Within HSE06@PBE, hexagonal InAlO$_3$ (P6$_3$/mmc) (biaxial ε$_∥$ = +1%, (10$\bar{1}$0) plane) is found to have a calculated electronic band gap of 3.67 eV.